Computed values

## VNi6 in R-3m
DFT (r2SCAN) results
mean Bader effective charge Q<sub>B</sub> of V: 1.16 e
mean Bader effective charge Q<sub>B</sub> of Ni: -0.19 e

## Sc<sub>5</sub>RuAl<sub>2</sub> in Pbam, No. 55
DFT (r2SCAN) results
mean Bader effective charge Q<sub>B</sub> of Sc: 1.31 e
mean Bader effective charge Q<sub>B</sub> of Ru: -2.86 e
mean Bader effective charge Q<sub>B</sub> of Al: -1.84 e